First-principles data

Within HSE06 on r2SCAN geometries, Pd replacing Si at the 90° Lomer dislocation in Si (elemental silicon) in #227 (Burgers vector 1/2⟨110⟩, line along ⟨110⟩, glide plane (001), core structure: 5/7 ring, one defect per 15.4 Å of line) (remark: not checked against measurements; the crystal between the cell's cores is strongly sheared) is found to have an equilibrium charge state q at the dislocation core for E<sub>F</sub> = E<sub>VBM</sub> + E<sub>g</sub>/2 of 0.00 e, a stable q (bulk site, E<sub>F</sub> − E<sub>V</sub> = E<sub>g</sub>/2) of 0.00 e, a (0/-1) transition level above the bulk valence band maximum for the defect at the dislocation core of 0.82 eV, a charge transition level ε(+2/+1) in the bulk, relative to the VBM of 0.07 eV, a charge transition level ε(+1/0) in the bulk, relative to the VBM of 0.36 eV and a charge transition level ε(0/-1) in the bulk, relative to the VBM of 0.87 eV.
Within HSE06 on r2SCAN geometries, titanium on the silicon sublattice at a threading edge dislocation with b = 1/3⟨11-20⟩ in SiC (carborundum) in #186 (4H stacking, [0001] line with b = 1/3⟨11-20⟩, glide on (1-100), lowest-energy reconstruction found for the core, single defect per 10.1 Å length of dislocation) (remark: not checked against measurements) is found to have an equilibrium charge state q at the dislocation core for E<sub>F</sub> = E<sub>VBM</sub> + E<sub>g</sub>/2 of 0.00 e, a stable q (bulk site, E<sub>F</sub> − E<sub>V</sub> = E<sub>g</sub>/2) of 0.00 e, a (0/-1) transition level above the bulk valence band maximum for the defect at the dislocation core of 1.74 eV and a charge transition level ε(0/-1) in the bulk, relative to the VBM of 2.99 eV.